Calculated properties

Crystal	Symmetry	Method	EFG Vzz (Cu) [×10²¹ V/m²]	EFG asymmetry parameter η at the Cu site	Absolute value of the nuclear quadrupole coupling constant of copper [MHz]	Highest NQR transition frequency for Cu [MHz]
CuNb4Se8	C2/m, no. 12	r2SCAN+rVV10	0.90	0.52	4.77	2.49